{"compound": "a free-standing (112) film of 3 cation layers cut from tetragonal (P42/nmc) HfO2", "system": "indexed on a 3.6 × 3.6 × 5.2 Å cell, bare, held to its symmetry", "method": "PBEsol on r²SCAN+rVV10 geometries", "remark": "not checked against measurements; keeps its phase only while its symmetry is held", "surface energy σ (mean of both faces) [J m⁻²]": 1.86, "excess energy over the monoclinic bulk crystal (space group P21/c) [meV per cation]": 1541.3, "absolute vacuum-level difference between the two surfaces [eV]": 0.00}
{"compound": "amorphous In-Ga oxide (In:Ga = 3:1)", "system": "In atom (neighbours O at 2.12, 2.12, 2.14, 2.16, 2.29 and 2.36 Å; nearest metal Ga at 3.05 Å; 3.98 Å from the defect) at an O vacancy (charge +2; the missing O was bonded to 2 In and 2 Ga; nearest metals In at 2.2 Å, Ga at 2.4 Å, In at 2.5 Å, Ga at 2.6 Å and Ga at 3.4 Å)", "method": "LAK ΔSCF on r²SCAN geometries", "remark": "not checked against measurements; a learned potential made the glass; includes a lasting rearrangement of the glass; without the cell's charged background, about 0.2 eV higher per unit of positive charge", "In 3d core-level binding energy shift relative to the In average in the defect-free film [eV]": -0.06}